DFT results

1. Bi₂Ag₂KCs₃ (Pm): SevenNet-0 (machine-learned potential) (remark: doubtful: it relaxed to a cell whose proportions differ from the given one's by over 8%) G_VRH 4.43 GPa, Young's modulus E in the Hill approximation 11.70 GPa, highest Gamma-point phonon wavenumber of the calculated cell 168.0 cm⁻¹, enthalpy of mixing ΔH_mix from the Cmcm end members K₂AgBi and Cs₂AgBi 7.115 meV per atom, Poisson's ratio (Voigt–Reuss–Hill average) 0.321, polycrystalline longitudinal elastic wave velocity vl 1.815 km s⁻¹
2. Cd₅SSe₂Te₂ (Cm): Stillinger-Weber (force field) G_VRH 26.25 GPa, Young's modulus E in the Hill approximation 66.83 GPa, highest Gamma-point phonon wavenumber of the calculated cell 351.1 cm⁻¹, Poisson's ratio (Voigt–Reuss–Hill average) 0.273, polycrystalline longitudinal elastic wave velocity vl 3.847 km s⁻¹, aggregate shear-wave velocity VS 2.149 km s⁻¹
3. TiLuB₄ (Immm): MACE-MPA-0 (machine-learned potential) G_VRH 228.8 GPa, Young's modulus E in the Hill approximation 522.1 GPa, highest Gamma-point phonon wavenumber of the calculated cell 799.9 cm⁻¹, enthalpy of mixing ΔH_mix from the P6/mmm end members LuB₂ and TiB₂ 84.07 meV per atom, Poisson's ratio (Voigt–Reuss–Hill average) 0.141, polycrystalline longitudinal elastic wave velocity vl 8.575 km s⁻¹
4. CdSe (P4/nmm): PBE+D3(BJ) G_VRH 13.93 GPa, Young's modulus E in the Hill approximation 36.61 GPa, C11 57.83 GPa, C12 47.18 GPa, C13 25.24 GPa, C33 28.04 GPa; vs measured: CdSe (P63mc): shear modulus 15.3 GPa, Young's modulus 42 GPa